Simulation summary

With HSE06, we obtain for an O vacancy near the (1-100)-oriented 4H-SiC/SiO2 interface (0.3 Å from interface 2 in a-SiO2, coordinated by 2 Si) (remark: one site in one model; a metastable level; this method missed its lab check; includes rebonding) an optical charge-transition level from charge +2 to +1, relative to the 4H-SiC VBM of 1.95 eV, a Franck-Condon shift in the final state of the +2 → +1 charge transition of 1.63 eV and a ΔQ (+2/+1) of 8.4 amu^½ Å.